Calculated properties

Crystal, Case, Functional, Remark, Result
amorphous InGaZnO4 quenched at 3 K/ps, "Ga atom (bonded to 4 O; 3.87 Å from the defect) (the lower in coupling of 2 such) at interstitial H (charge -1; as H on metal; nearest metals Zn at 1.8 Å, In at 1.9 Å, Zn at 2.5 Å, In at 3.4 Å and Zn at 3.5 Å)", HSE06 on r2SCAN geometries, "such values missed their lab check; a learned potential made the glass; usually not the lowest form at this charge; includes a lasting rearrangement of the glass; the sign means little, as η is near 1", ⁷¹Ga quadrupolar coupling constant C_Q -18.1 MHz
alpha-quartz silicon(IV) oxide, "C–O complex (C_{Si}–O_{i}), charge 0", DFT-r2SCAN, -, Bader effective charge of an individual O atom at a distance of 3.0 Å from the defect center -1.61 e; Bader effective charge of an individual Si atom at a distance of 3.2 Å from the defect center 3.23 e; Bader effective charge of an individual Si atom at a distance of 3.3 Å from the defect center 3.23 e; Bader effective charge of an individual O atom at a distance of 3.3 Å from the defect center -1.61 e; average partial charge from Bader analysis of 2 oxygen atoms 3.4 Å away from the defect center -1.62 e; Bader effective charge of an individual O atom at a distance of 3.7 Å from the defect center -1.61 e